Calculated properties

fourth transition state in the aqueous oxidation of the In-P bond of In(OH)2(H2O)-PH2 (a cluster model of InP) by H2O2, 1 further explicit water, etchant at 1 mol/L, multistep oxidation; at this point: In-P breaks; B3LYP-D4/C-PCM; In-P bond distance (bond to the leaving group): 3.251 Å; magnitude of the imaginary vibrational frequency: 55 cm^-1
TS2 of In–P bond oxidation by H2O2(aq), In(OH)2(H2O)–PH2 model cluster of InP, 6 further explicit waters, etchant at 1 mol/L, multistep oxidation; at this point: P-O forms, In-P breaks and O-O breaks; B3LYP-D4/C-PCM; In-P bond distance (bond to the leaving group): 2.660 Å; magnitude of the imaginary vibrational frequency: 507 cm^-1